Simulation summary

formula  case  theory  remark  initial-state O 1s core-level shift (CLS) from the mean O binding energy in the defect-free film [eV]  ΔEB(O 1s, initial state) with respect to the same site in the defect-free cell [eV]
a-GaZnO (Ga:Zn = 1:5)  O atom (neighbours Zn at 1.93 Å (which has 3 O), Zn at 1.97 Å (4 O), Zn at 2.01 Å (4 O), Zn at 2.02 Å (4 O); 2.79 Å from the defect) at an O vacancy (charge 0; the missing O was bonded to 5 Zn; nearest metals Zn at 1.9 Å, Zn at 2.0 Å, Zn at 2.1 Å, Zn at 2.4 Å and Zn at 2.6 Å)  DFT-r2SCAN  not checked against measurements; a learned potential made the glass; with the core hole its sign may differ  0.17  0.29
amorphous oxide with a metal composition of In:Ga:Zn = 1:4:1  O atom (bonded to 1 In and 2 Ga; 2.61 Å from the defect) at an O vacancy holding one H (charge -1; as H on metal; the missing O was bonded to 3 Ga; nearest metals Ga at 1.6 Å, Ga at 1.7 Å, Ga at 2.1 Å, Ga at 3.4 Å and Ga at 3.5 Å)  DFT-r2SCAN  not checked against measurements; a learned potential made the glass; metals trap two of the electrons, and in HSE06 such forms are almost never as stable as charge +1; without the cell's charged background, about 0.2 eV higher per unit of positive charge; with the core hole its sign may differ  0.03  -0.18
amorphous In-Ga-Zn oxide (In:Ga:Zn = 3:2:1)  O atom (bonded to 3 In and 1 Zn; 3.57 Å from the defect) at an O vacancy with one H 2.9 Å away (charge -1; as H on metal; the missing O was bonded to 1 In, 1 Ga and 2 Zn; the metals nearest to the vacant site are Ga at 1.7 Å, In at 1.9 Å, Zn at 2.2 Å, Zn at 2.3 Å and In at 3.6 Å)  DFT-r2SCAN  not checked against measurements; a learned potential made the glass; it may ionize in a larger cell; metals trap two of the electrons, and in HSE06 such forms are almost never as stable as charge +1; without the cell's charged background, about 0.2 eV higher per unit of positive charge; with the core hole its sign may differ  0.07  0.04
a-InZnO (In:Zn = 1:3)  O atom (bonded to 1 In and 3 Zn; 2.97 Å from the defect) at an O vacancy with one H 4.1 Å away (charge -1; as H on metal; the missing O was bonded to 1 In and 3 Zn; the metals nearest to the vacant site are In at 1.4 Å, Zn at 1.8 Å, Zn at 2.1 Å, Zn at 2.7 Å and Zn at 3.3 Å)  DFT-r2SCAN  not checked against measurements; a learned potential made the glass; it may ionize in a larger cell; metals trap two of the electrons, and in HSE06 such forms are almost never as stable as charge +1; without the cell's charged background, about 0.2 eV higher per unit of positive charge; with the core hole its sign may differ  -0.14  -0.11
amorphous oxide with a metal composition of In:Ga:Zn = 1:2:1  O atom (neighbours Ga at 1.95 Å (which has 4 O), Zn at 2.07 Å (3 O), Zn at 2.09 Å (5 O), In at 2.11 Å (4 O); 2.42 Å from the defect) at an O vacancy (charge 0; the missing O was bonded to 1 In, 1 Ga and 1 Zn; nearest metals Ga at 1.6 Å, Zn at 1.8 Å, In at 2.5 Å, Zn at 3.2 Å and Ga at 3.3 Å)  DFT-r2SCAN  not checked against measurements; a learned potential made the glass; with the core hole its sign may differ  0.61  0.51
a-InGaO (In:Ga = 2:1)  O atom (bonded to 3 In and 1 Ga; 3.99 Å from the defect) at interstitial H (charge -1; as a hydroxyl; nearest metals In at 2.6 Å, In at 2.8 Å, In at 2.8 Å, In at 2.8 Å and Ga at 2.8 Å)  DFT-r2SCAN  not checked against measurements; a learned potential made the glass; metals trap two of the electrons, and in HSE06 such forms are almost never as stable as charge +1; includes a lasting rearrangement of the glass; without the cell's charged background, about 0.2 eV higher per unit of positive charge; with the core hole its sign may differ  0.71  0.23
amorphous In-Zn oxide (In:Zn = 1:2)  O atom (bonded to 2 In and 3 Zn; to 2 In and 2 Zn without the defect; 2.53 Å from the defect) at interstitial H (charge -1; as H on metal; nearest metals Zn at 1.6 Å, Zn at 1.9 Å, In at 2.2 Å, Zn at 3.0 Å and In at 3.4 Å)  DFT-r2SCAN  not checked against measurements; a learned potential made the glass; usually not the lowest form at this charge; without the cell's charged background, about 0.2 eV higher per unit of positive charge; with the core hole its sign may differ  0.02  -0.03
amorphous oxide with a metal composition of In:Ga:Zn = 3:1:2  O atom (neighbours Zn at 1.98 Å (which has 4 O), Zn at 2.04 Å (4 O), In at 2.18 Å (5 O), In at 2.26 Å (5 O); 2.41 Å from the defect) at an O vacancy (charge +2; the missing O was bonded to 2 In and 1 Zn; nearest metals Zn at 2.2 Å, In at 2.6 Å, In at 2.6 Å, Zn at 2.9 Å and In at 3.1 Å)  DFT-r2SCAN  not checked against measurements; a learned potential made the glass; without the cell's charged background, about 0.2 eV higher per unit of positive charge; with the core hole its sign may differ  0.93  0.54